Computed values

According to DFT (r2SCAN), LaPtF7 in P21/c has a hole effective mass perpendicular to the bc plane of 6.2 m_0, a m_h* (∥ b) of 11 m_0 and a hole mass parallel to the c-axis of 13 m_0. According to r2SCAN+rVV10, CuAlAt4 in I-4 has a hole effective mass m_h* in the (001) plane of 1.5 m_0 and a hole mass parallel to the c-axis of 1.4 m_0. According to DFT (r2SCAN), ordered BaZr0.75Ti0.25O3 in I4mm has a hole effective mass m_h* in the (001) plane of 1.8 m_0 and a hole mass parallel to the c-axis of 3.5 m_0. According to DFT (r2SCAN), Cs2PmTbO4 in P2/m has a hole mass parallel to the c-axis of 1.8 m_0, a hole effective mass perpendicular to the bc plane of 2.4 m_0 and a m_h* (∥ b) of 2.9 m_0. According to DFT (r2SCAN), RbMnO4 in Pnma has a m_h* (∥ b) of 4.0 m_0 and a hole mass parallel to the c-axis of 8.5 m_0. At the DFT (r2SCAN) level, CsRbCuF4 in Cmcm shows a hole mass parallel to the c-axis of 1.2 m_0 and a hole effective mass along a of 1.2 m_0. At the r2SCAN+rVV10 level, BaYCuSe3 in P21/m shows a m_h* (∥ b) of 0.47 m_0, a m_h* at 14° from [101] of 5.8 m_0 and a m_h* at 12° from [10−1] of 28 m_0. At the DFT (r2SCAN) level, CaGd4O7 in P-1 shows a hole effective mass m_h* at 22° from the b* axis of 7.3 m_0, a hole effective mass m_h* at 6° from [100] of 13 m_0 and a m_h* at 13° from [011] of 35 m_0.